| compound | space group | system | method | electron affinity (EA) [eV] |
|---|---|---|---|---|
| Bi₂Te₂O₇ | C2/m | (001)-oriented surface, terminated by a half layer of O over Te, from the bulk band edges | r²SCAN | 2.37 |
| SrSi(AsO₄)₂ | C2/m | (112)-oriented surface, terminated by O over O and As, from the bulk band edges | r²SCAN | 4.28 |